Within r2SCAN+rVV10, the ligand transfer F* + SiBr(CH3)3 → Br* + SiF(CH3)3, which hands Br to a top Si atom (originally bonded to 3 O and 1 F) on α-cristobalite SiO2(101) with 4.9 F per nm² (1.63 nm² cell) is found to have a r(Br-Si) at the TS, bond formed of 2.67 Å, a r(Si-F) at the TS, bond formed of 2.01 Å, an interatomic Si-Br distance in the activated complex (bond cleaved by the reaction) of 2.85 Å, an interatomic F-Si distance in the activated complex (bond cleaved by the reaction) of 1.68 Å and a minimum possible magnitude of the TS imaginary frequency of 100 1/cm.